SrCaMg5Ag (space group Pm) was studied in GGA-PBEsol (remark: doubtful: the cell and its end members may not have kept one structure), where its formation energy referenced to the Pmm2 phases of SrCaAg6 and SrCaMg6 equals -26.85 meV/atom. Within MS1, SrCaMg2Ag4 (space group No. 25) (remark: doubtful: it includes the strain energy of another functional's geometry) is found to have a formation energy referenced to the Pmm2 phases of SrCaAg6 and SrCaMg6 of -145.2 meV/atom.